First-principles data

We ran r2SCAN on BaAl2Ge2 (I4/mmm, no. 139) and found that its mean Bader charge on barium atoms is 1.25 e, its mean Bader charge on aluminum atoms is 0.87 e and its mean Bader charge on germanium atoms is -1.50 e.

When Sr3Sn2Si2 (Immm, no. 71) is calculated with r2SCAN, the absorptive part of the interband relative permittivity at 0.5 eV is 27, the absorptive part of the interband relative permittivity at 0.75 eV is 25, the absorptive part of the interband relative permittivity at 1 eV is 15, the absorptive part of the interband relative permittivity at 1.25 eV is 9.4, the absorptive part of the interband relative permittivity at 1.5 eV is 5.1 and the absorptive part of the interband relative permittivity at 2 eV is 6.2.

When Y5Ag4Au (P4/mmm, no. 123) is calculated with r2SCAN, the unscreened Drude ħω_p is 4.93 eV, the lowest principal unscreened plasma frequency is 4.66 eV, the lowest plasmon energy is 11.49 eV, the quasi-static Q_LSPR (−ε1/ε2) at 633 nm is 0.64, the percentage of solar radiation absorbed by an opaque slab is 38 % and the visible transmittance T_vis at a film thickness of 10 nm is 55 %.

When K2Na3H5 (C2/m) is calculated with r2SCAN, the CBM effective mass is 0.59 m₀.

When Pd7SnTe2 (I4/mmm, no. 139) is calculated with r2SCAN, the calculated band gap Eg is 0.00 eV.

When La2MgAg4Zn3 (P-4m2, no. 115) is calculated with r2SCAN, the mean atoms-in-molecules (AIM) basin volume for La is 24.2 Å³, the mean atoms-in-molecules (AIM) basin volume for Mg is 7.8 Å³, the mean atoms-in-molecules (AIM) basin volume for Ag is 25.7 Å³ and the mean atoms-in-molecules (AIM) basin volume for Zn is 19.0 Å³.

We ran r2SCAN on MgNiIrSn (I-4m2, no. 119) and found that its unscreened Drude ħω_p is 5.65 eV, its lowest principal unscreened plasma frequency is 4.41 eV, its lowest plasmon energy is 16.90 eV, its quasi-static Q_LSPR (−ε1/ε2) at 633 nm is 0.12, its percentage of solar radiation absorbed by an opaque slab is 41 % and its visible transmittance T_vis at a film thickness of 10 nm is 30 %.

We ran r2SCAN on AgPd5Se8 (F-43m, no. 216) and found that its zz component of the Ag electric-field-gradient tensor in its principal axis system is 0.00 ×10²¹ V/m².